{"compound": "Si36N22C28H54 model of a-SiCN:H at 39 at% H", "system": "reaction Si-N + HF → Si-F + H-N of one molecule with one Si-N bond, for one typical Si–N bond of length 1.73 Å, Si bound to 1 H and 3 N, departing N bound to 3 Si, Si–N–Si angles of 100° and 131° to this bond", "method": "transition-state theory on r2SCAN+rVV10", "remark": "not checked against measurements; the glass is a bond-switching model; the attacked bond doesn't fully break; a higher saddle may lie on the way; no tunnelling or back reaction", "log10 of the prefactor in s⁻¹ (including the zero-point term, 25 °C)": 12.5, "log10 of the rate constant in s⁻¹ (once the molecule is beside the bond, 400 °C)": 1.7, "log10 of the rate per bond in s⁻¹ (in equilibrium with the gas at 1 bar, 400 °C)": -1.2, "log10 of the prefactor in s⁻¹ (including the zero-point term, 400 °C)": 12.4, "log10 of the rate constant in s⁻¹ (once the molecule is beside the bond, 900 °C)": 6.2, "log10 of the rate per bond in s⁻¹ (in equilibrium with the gas at 1 bar, 900 °C)": 1.7}